DFT results

| compound | space group | case | functional | remark | highest zone-center phonon frequency [cm-1] |
|---|---|---|---|---|---|
| trigonal Cs1 F6 Hg1 Y1 | No. 149 | ε_[0001] = -1%, uniaxial | r²SCAN | without LO-TO splitting | 447 |
| rhombohedral Cd3 Mg1 S2 Se2 | No. 160 | - | GGA-PBEsol | without LO-TO splitting | 355 |